Computed values

## orthorhombic PbSi3C4 in Amm2, orthorhombic
GFN1-xTB (tight binding) results
B0: 176 GPa

## rock-salt InTe
r2SCAN results
B0: 46 GPa
measured: bulk modulus = 69.7 GPa (6-coordinate)

## BiSbSe3 in R3m
PET-MAD-S 1.6+D3(BJ) (machine-learned potential) results
B0: 36 GPa

## α-GeTe in R3m, rhombohedral
PBEsol results
B0: 44 GPa
measured: bulk modulus = 49.9 GPa

## trigonal SnAl2ZnO6 in P-3m1, trigonal
MACE-MPA-0+D3(BJ) (machine-learned potential) results
B0: 129 GPa

## monoclinic ordered Cd0.25Zn0.75Se0.5Te0.5 in Pm, monoclinic
PET-OMAD-S (machine-learned potential) results
B0: 52 GPa

## tetragonal IrGa2 in P4/mmm, tetragonal
SevenNet-l3i5 (machine-learned potential) results
B0: 140 GPa

## BaSrHf2O6 in Cmmm
MACE-MPA-0 (machine-learned potential) results
B0: 154 GPa